With HISS, we obtain for V_O with NH added near the interface between amorphous Al2O3 and β-Ga2O3(-201) (1.1 angstroms inside the Al2O3 (amorphous) from interface 1) (remark: one site in one model; shallow levels aren't counted; the passivant doesn't stay bonded at the defect; includes a wider rearrangement of the stack; a more oxidized form may be more stable; a charge that is stable in HSE06 wasn't tried in r2SCAN) a stable charge with the Fermi level at the VBM of β-Ga2O3 of 6 e and a favored defect charge state with the Fermi level at EC of β-Ga2O3 of 0.00 e.

With LAK on r2SCAN geometries, we obtain for an In atom (bonded to 6 O; to 5 O without the defect; 3.46 Å from the defect) at an O vacancy (charge 0; the missing O was bonded to 1 In and 2 Zn; nearest metals Zn at 1.7 Å, In at 1.8 Å, Zn at 2.4 Å, In at 3.5 Å and In at 3.5 Å) in amorphous In-Zn-O with In:Zn = 2:1 (remark: such values missed their lab check, which had only other elements; a learned potential made the glass; includes a lasting rearrangement of the glass) a C_Q(¹¹⁵In) of -266 MHz.

With DLPNO-CCSD(T)/CBS//B3LYP-D4 plus ωB97M-V/SMD solvation with no outer waters and a literature proton hydration energy, we obtain for the formation of the [Pd(SO4)(OH)(H2O)2]⁻ anion by H⁺ release from aqueous [Pd(SO4)(H2O)3] (ligand, in any protonation state: sulfate) (remark: the same calculation in ωB97M-V/SMD missed its lab check; the method's mean absolute error on like measurements is 4.4 log units) an acidity constant pK_a at 25 °C of 4.0.

With r²SCAN, we obtain for an O atom (bonded to 2 Ga and 2 Zn; 2.55 Å from the defect) at an O vacancy holding two H (charge 0; as two H on metals; the missing O was bonded to 2 Ga and 1 Zn; nearest metals Ga at 1.8 Å, Ga at 1.9 Å, Zn at 2.5 Å, Ga at 2.6 Å and Zn at 3.2 Å) in amorphous In-Ga-Zn-O (In:Ga:Zn = 1:3:6) (remark: not checked against measurements; a learned potential made the glass; with the core hole its sign may differ) an O 1s XPS binding energy shift (initial-state approximation) referenced to the mean of all O sites in the defect-free film of 0.98 eV and an O 1s BE shift (initial state only, same atom, defective minus pristine) of -0.17 eV.